Computed values

compound  space group  system  functional  remark  surface energy per unit area [J/m²]
IrSrBN  P4/nmm, no. 129  (100) surface, 5.6-Å-thick slab  rMS-RPBEl  doubtful: it includes the strain energy of another functional's geometry  1.50
Ag₂SbF₈  C2/m, no. 12  (010) surface, 7.7-Å-thick slab  SevenNet-l3i5 (machine-learned potential)  -  0.10
RuMo  C2, no. 5  (100) surface, 10.5-Å-thick slab  DFT (r2SCAN)  -  2.84
Sn₄PdIr₂  R3̄m, no. 166  (101̄1) surface, 7.2-Å-thick slab  vdW-DF  doubtful: it includes the strain energy of another functional's geometry  0.88
Zn₂PtCo  Fm3̄m, no. 225  (110) surface, 8.3-Å-thick slab  HSE03  doubtful: it includes the strain energy of another functional's geometry  -0.12
MoRh2  Pnma  (001) surface, 8.2 Å film  r2SCAN+SOC  doubtful: it includes the strain energy of another functional's geometry  2.96
GaInNAs  R3m, no. 160  (112̄0) surface, 7.4-Å-thick slab  PET-OMat-S (machine-learned potential)  -  0.21
pyrite-type palladium pernitride  -  (001) surface, 7.3-Å-thick slab  hybrid DFT (HSE06)  doubtful: it includes the strain energy of another functional's geometry  -1.61
CsSnS3  P-1  (110) surface, 7.2 Å film  DFT (r2SCAN)  -  0.17
Mo₈W₂Ta  C2/m, no. 12  (001) surface, 11.9-Å-thick slab  r2SCAN+SOC  doubtful: it includes the strain energy of another functional's geometry  3.50
IrTaGe  F4̄3m, no. 216  (110) surface, 8.4-Å-thick slab  DFT (r2SCAN)  -  2.58
Cu5Al2Si  I4/mmm  (100) surface, 9.4 Å film  DFT (r2SCAN)  -  1.42